Computed values

[a hydrogen-like model (on r2SCAN's band mass)] pyrochlore Cd2O7Ta2, gallium substituting for cadmium (Ga(Cd)) (remark: a hydrogen-like estimate): defect's donor level by HSE06, below the conduction-band bottom = 0.00 eV, defect's deepest level by HSE06, from the nearer band edge = 0.00 eV
[the study of a defect in HSE06 (with r2SCAN's lattice and size correction)] scheelite-type O4ScV, oxygen interstitial (O(i)): defect's donor level by HSE06, below the conduction-band bottom = 2.85 eV, defect's acceptor level by HSE06, above the valence-band top = 2.80 eV, defect's deepest level by HSE06, from the nearer band edge = 1.30 eV
[a hydrogen-like model (on r2SCAN+rVV10's band mass)] Bi4GeS7 (P-3m1, #164), tantalum substituting for bismuth (Ta(Bi)) (remark: a hydrogen-like estimate): defect's donor level by HSE06, below the conduction-band bottom = 0.00 eV, defect's deepest level by HSE06, from the nearer band edge = 0.00 eV
[the study of a defect in HSE06 (with r2SCAN's lattice and size correction)] CdS3Zn2 (Cc, #9), vanadium substituting for zinc: defect's donor level by HSE06, below the conduction-band bottom = 1.11 eV, defect's deepest level by HSE06, from the nearer band edge = 1.11 eV
[the study of a defect in HSE06 (with r2SCAN+rVV10's lattice and size correction)] CdHg2Se2Te (Cmc2_1, #36), missing mercury atom (V(Hg)): defect's donor level by HSE06, below the conduction-band bottom = 0.25 eV, defect's acceptor level by HSE06, above the valence-band top = 0.46 eV, defect's deepest level by HSE06, from the nearer band edge = 0.20 eV
[the study of a defect in HSE06 (with r2SCAN's lattice and size correction)] MgSe3Zn2 (Cc, #9), germanium substituting for magnesium (Ge(Mg)): defect's donor level by HSE06, below the conduction-band bottom = 1.37 eV, defect's deepest level by HSE06, from the nearer band edge = 1.37 eV
[the study of a defect in HSE06 (with r2SCAN+rVV10's lattice and size correction)] As2STe2 (R-3m, #166), silicon substituting for arsenic (Si(As)): defect's donor level by HSE06, below the conduction-band bottom = 0.08 eV, defect's acceptor level by HSE06, above the valence-band top = 0.92 eV, defect's deepest level by HSE06, from the nearer band edge = 0.08 eV
[a hydrogen-like model (on r2SCAN's band mass)] N6Sc5Y (C2/m, #12), zirconium substituting for yttrium (Zr(Y)) (remark: a hydrogen-like estimate): defect's donor level by HSE06, below the conduction-band bottom = 0.00 eV, defect's deepest level by HSE06, from the nearer band edge = 0.00 eV
[the study of a defect in HSE06 (with r2SCAN's lattice and size correction)] O19Sr7W4 (C2/m, #12), yttrium substituting for strontium (Y(Sr)): defect's donor level by HSE06, below the conduction-band bottom = 0.51 eV, defect's deepest level by HSE06, from the nearer band edge = 0.51 eV
[a hydrogen-like model (on r2SCAN+rVV10's band mass)] BiIn3S4 (Cc, #9), lead substituting for indium (Pb(In)) (remark: a hydrogen-like estimate): defect's donor level by HSE06, below the conduction-band bottom = 0.01 eV, defect's deepest level by HSE06, from the nearer band edge = 0.01 eV
[a hydrogen-like model (on r2SCAN's band mass)] rutile SnO2 (P42/mnm), Ta on Sn's site (remark: a hydrogen-like estimate): defect's donor level by HSE06, below the conduction-band bottom = 0.02 eV, defect's deepest level by HSE06, from the nearer band edge = 0.02 eV
[a hydrogen-like model (on r2SCAN+rVV10's band mass)] Ag2HgS4Sn (Pmn2_1, #31), hydrogen interstitial (H(i)) (remark: a hydrogen-like estimate): defect's donor level by HSE06, below the conduction-band bottom = 0.01 eV, defect's deepest level by HSE06, from the nearer band edge = 0.01 eV